First-principles data

Calculations on a vacancy of Si next to interstitial H in diamond cubic Si [Fd-3m] (charge 0, spin 1/2, about Cs symmetry, nucleus: Si with 4 Si at 2.34 to 2.38 Å, 5.95 Å from the atom with the most spin, mean of 2 alike) with r²SCAN on HSE06 geometries (remark: the isotropic part lacks core polarization) yield a Si-29 contact hyperfine constant of -17.6 MHz and an axial spin-dipolar term b of the ²⁹Si A-tensor (A∥ = a$_{iso}$ + 2b) of -3.10 MHz.
With hybrid DFT (HSE06), we obtain for the point defect $\mathrm{B_{i}}$ in 4H-carborundum (4H polytype, charge 0, spin 1/2, about Cs symmetry, nucleus: Si with 4 C at 1.86 to 1.90 Å, 4.38 Å from the atom with the most spin, mean of 2 alike) (remark: this charge is never the stable one; rough, as it's sensitive to the k-mesh; the isotropic part lacks core polarization) a Si-29 contact hyperfine constant of -12.6 MHz and an axial spin-dipolar term b of the ²⁹Si A-tensor (A∥ = a$_{iso}$ + 2b) of -1.00 MHz.